First-principles data

RPBE run on P substituting for Al at the Σ5 (210)[001] symmetric tilt grain boundary in NiAl with the CsCl structure, area per solute atom of 0.73 nm² (remark: not checked against measurements) finished: segregation energy from a substitutional site in bulk NiAl (negative if bound) (most stable site) = -0.95 eV